Computed values

Crystal & Symmetry & Case & Functional & Result \\
\hline
Mg2Ag5Sn & P4/mmm & - & DFT-r2SCAN & shear modulus 24 GPa; Young's modulus 67 GPa \\
CaRhSn$_{2}$(041) surface & Cmcm & - & DFT-r2SCAN & surface energy 0.82 J/m² \\
AlN (aluminum nitride) & - & Ni$_\text{Al}$ defect & the study of a defect (r²SCAN, against HSE06's band edges) & defect's formation energy in mid-gap, under the growth that favours it 2.73 eV \\
AgBiTe$_{2}$ (silver bismuth telluride) & R$\bar{3}$m & Vac$_\text{Ag}^{0}$ defect & r²SCAN+rVV10 & change of the net moment by a vacancy 0.00 μB \\
ZnZrNb$_{2}$O$_{8}$ & P2 & - & DFT-HSE06 & calculated least direct gap 4.91 eV \\
Sn5Se2I6 & C2/m & - & r²SCAN+rVV10 & magnetic moment 0.00 μB per atom \\
wurtz-stannite Cu$_{2}$MgSiSe$_{4}$ & - & - & HSE06 with spin-orbit coupling where it matters, at 300 K & density-of-states mass of the holes in HSE06 0.82 mₑ \\
Ba$_{2}$MoO$_{3}$F$_{4}$ & Cc & - & DFT-r2SCAN & shear modulus 28 GPa; Young's modulus 73 GPa \\